We ran DFT (r2SCAN) on CoRhSb6 (space group C2/m) and found that its E_form is -0.29 eV/atom.

We ran DFT (r2SCAN) on monoclinic LiPa2Pt3 (space group C2/m, #12) and found that its E_form is -0.97 eV/atom.

We ran DFT (r2SCAN) on tetragonal Ti5WCo4 (space group P4/mmm, #123) and found that its E_form is -0.30 eV/atom.

We ran DFT (r2SCAN) on cubic SrCu4F12 (space group Im-3, #204) and found that its E_form is -2.18 eV/atom.

We ran DFT (r2SCAN) on triclinic EuPd(IO3)4 (space group P1, #1) and found that its E_form is -0.72 eV/atom.

When tetragonal ScMgZrTi (space group P4mm, #99) is calculated with DFT (r2SCAN), the E_form is 0.04 eV/atom.

When LaCoGe (space group Pnma) is calculated with DFT (r2SCAN), the E_form is -0.53 eV/atom.

We ran DFT (r2SCAN) on TaRuPt2 (space group P4/mmm) and found that its E_form is -0.64 eV/atom.

When tetragonal Y2InSn (space group P4/mmm, #123) is calculated with DFT (r2SCAN), the E_form is -0.66 eV/atom.

When rhombohedral SrNi3 (space group R-3m, #166) is calculated with DFT (r2SCAN), the E_form is 0.00 eV/atom.

When monoclinic Ca5Mn3Cl16 (space group Cm, #8) is calculated with r²SCAN+U+rVV10, the E_form is -2.29 eV/atom.

When cubic AgCu3Cr4O12 (space group Im-3, #204) is calculated with r²SCAN+U, the E_form is -1.45 eV/atom.

Measurements on Mn (β, P4332) find a formation enthalpy of 2 kJ/mol (298 K). We ran DFT (r2SCAN) on tetragonal Mn (manganese) (space group I4/mmm, #139) and found that its E_form is 0.00 eV/atom.

We ran r²SCAN+rVV10 on monoclinic Ba4IrAuBr2 (space group P2/m, #10) and found that its E_form is -1.21 eV/atom.

We ran DFT (r2SCAN) on hexagonal La3Pt2AgIn3 (space group P-62m, #189) and found that its E_form is -0.93 eV/atom.

In the lab, NaAlSi3O8 (P-1) shows a formation enthalpy of -3935.1 kJ/mol, or -3.1373 eV/atom (low albite, 298 K, from the elements, adjusted for consistency with phase equilibria). When NaAlSi3O8 (space group P-1) is calculated with DFT (r2SCAN), the E_form is -3.01 eV/atom.

When triclinic Na2CrTi3(PO4)6 (space group P1, #1) is calculated with r²SCAN+U, the E_form is -2.71 eV/atom.

When monoclinic La2IrGa2 (space group C2/m, #12) is calculated with DFT (r2SCAN), the E_form is -0.78 eV/atom.

When fcc lanthanum is calculated with DFT (r2SCAN), the E_form is 0.01 eV/atom.

When cubic ScZrRhIr (space group F-43m, #216) is calculated with DFT (r2SCAN), the E_form is -1.00 eV/atom.

We ran DFT (r2SCAN) on tetragonal HfRuPt2 (space group P4/mmm, #123) and found that its E_form is -0.88 eV/atom.

When rhombohedral Fe3O2(O2)3 (space group R-3m, #166) is calculated with r²SCAN+U, the E_form is -0.90 eV/atom.

We ran r²SCAN+rVV10 on rhombohedral Sr2LaN2 (space group R-3m, #166) and found that its E_form is -1.06 eV/atom.

When hexagonal Rb6ZnO4 (space group P63mc, #186) is calculated with DFT (r2SCAN), the E_form is -1.24 eV/atom.

We ran DFT (r2SCAN) on monoclinic LiAcNbN3 (space group C2/c, #15) and found that its E_form is -1.27 eV/atom.

When rhombohedral MgIn4SnS8 (space group R3m, #160) is calculated with DFT (r2SCAN), the E_form is -0.79 eV/atom.

We ran DFT (r2SCAN) on orthorhombic MnNiCu14 (space group Amm2, #38) and found that its E_form is 0.00 eV/atom.

We ran DFT (r2SCAN) on TlTa(AsO4)2 (space group P-3m1) and found that its E_form is -1.78 eV/atom.

We ran r²SCAN+rVV10 on monoclinic C18H17N3O (space group P21/m, #11) and found that its E_form is -0.08 eV/atom.

We ran r²SCAN+rVV10 on C3H7N3O4S (space group P21/c) and found that its E_form is -0.49 eV/atom.

When Hf4AuAlC2 (space group P-6m2) is calculated with DFT (r2SCAN), the E_form is -0.77 eV/atom.

When Rb2U3Se8 (space group C2/m) is calculated with r²SCAN+rVV10, the E_form is -1.41 eV/atom.